Computed values

compound  space group  observed  method  remark  formation energy per atom [eV atom⁻¹]
C2TaTi3  P-3m1  -  MACE-MPA-0 (machine-learned potential)  -  -0.67
NiSi2Y2Zn  Pmm2  -  DFT-HSE06  doubtful: it includes the strain energy of another functional's geometry  -0.78
AgCuN2O2Si2  Pm  -  DFT-HSE06  -  -1.30
Hf3InN  Pm-3m  -  DFT-PBEsol  -  -0.85
As3ClI2Sr6  C2/m  -  DFT-r2SCAN  -  -1.82
Au2InPd  I-4m2  -  optB86b-vdW  -  -0.27
Cd3Pb2STe4  R3m  -  rev-vdW-DF2  -  -0.42
Zr4PdHg  P4/mmm  -  DFT-HSE06  -  -0.41
GaKO2  P63/mmc  -  DFT-HSE06  doubtful: it includes the strain energy of another functional's geometry  -1.73
Cd3MgTe4  I-42m  -  MS1  -  -0.58
TaTiW4  Cmmm  -  PET-OMAD-S (machine-learned potential)  -  -0.09
Cd2La  Fd-3m  -  OFR2  -  -0.37
BaCaMg  P4/nmm  -  vdW-DF-cx  doubtful: it includes the strain energy of another functional's geometry  -0.04
Ag3Mg2Si4Sr2Zn  Cm  -  DFT-r2SCAN  doubtful: it includes the strain energy of another functional's geometry  -0.23
Au2HgSiTe4  I-42m  -  optB88-vdW  -  0.10
AgGaSe2  P-4m2  AgGaSe2 (I-42d): formation enthalpy -239.4 kJ/mol (298 K, EMF)  BEEF-vdW  -  -0.42